Computed values

Q: What does HSE06 give for the Sn_Si-Vac_Si complex in alpha-quartz silicon(IV) oxide in No. 154 (spin state with total moment 1 μB for defect charge -1 and 0 μB for defect charge -2, metastable form of the defect at charge -2) (remark: the same atoms are lower as another defect; it has rearranged away from the named sites; one vibration describes it poorly; such values missed their lab check)?
A: The Huang–Rhys factor in charge state -1, starting from the geometry of charge state -2 is 45, the ħω_eff, charge state q = -1, along the -1/-2 configuration coordinate is 30 meV, the Huang–Rhys factor in charge state -2, starting from the geometry of charge state -1 is 52, the ħω_eff, charge state q = -2, along the -1/-2 configuration coordinate is 33 meV, the full width at half maximum of the emission band at 0 K for electron capture at charge -1 is 0.51 eV and the emission bandwidth at 0 K for hole capture by a center of charge -2 is 0.51 eV.

Q: What does DD-r2SCAN give for the Ga_Al-H_i complex in α-aluminum(III) oxide in No. 167 (spin state with total moment 0 μB for defect charge +1 and 1 μB for defect charge 0, metastable form of the defect at charge +1) (remark: one charge is never the lowest (negative U); one vibration describes it poorly; such values missed their lab check)?
A: The Huang–Rhys factor in charge state +1, starting from the geometry of charge state 0 is 29, the ħω_eff, charge state q = +1, along the +1/0 configuration coordinate is 171 meV and the ħω_eff, charge state q = 0, along the +1/0 configuration coordinate is 72 meV.